Calculated properties

zinc-blende LiBr was studied in r²SCAN, where its max. thickness-shear k² equals 6.2 %, its max. clamped-film piezoelectric constant e31,f equals 0.18 C/m2 and its max. harvester FoM e31,f²/ε equals 0.7 GPa.

NaCaSb in F4̄3m, #216 was studied in r²SCAN, where its max. thickness-shear k² equals 0.0 %, its max. clamped-film piezoelectric constant e31,f equals 0.00 C/m2 and its max. harvester FoM e31,f²/ε equals 0.0 GPa.